Computed values

Q: What does PBEsol give for CdPb3SeTe3 (P4/mmm)?
A: The density is 8.094 g/cm³, the mean distance to the nearest neighbour is 3.117 Å, the lattice constant a is 6.235 Å, the lattice constant c is 6.311 Å and the mean distance from the Pb site to its 6 nearest neighbours is 3.130 Å.

Q: What does PBE give for CdCl₈K₆ (Fm3̄m)?
A: The density is 2.100 g/cm³, the mean distance to the nearest neighbour is 2.942 Å, the lattice constant a is 12.59 Å and the mean distance from the K site to its 6 nearest neighbours is 3.167 Å.

Task: estimate the PBE result for CoO₃Y (R3c).
Answer: density 6.227 g/cm³, mean distance to the nearest neighbour 1.986 Å, lattice constant a 5.383 Å, lattice constant c 12.49 Å and mean distance from the Co site to its 6 nearest neighbours 1.933 Å

Task: estimate the PBEsol result for Y2TeO6 (R-3).
Answer: density 4.318 g/cm³, mean distance to the nearest neighbour 1.982 Å, lattice constant a 5.964 Å, lattice constant c 15.04 Å and mean distance from the Y site to its 3 nearest neighbours 2.159 Å